Computed values

uncovered Pt(111) surface, reaction NH2* → NH* + H* (ligand's decomposition on a metal; following NH3 → NH2* + H), 1.07 nm² simulation cell; r²SCAN+rVV10 (remark: its electronic state is in doubt); transition-state Bader charge of the reacting N atom -0.90 e; transition-state Bader charge of the reacting H atom 0.18 e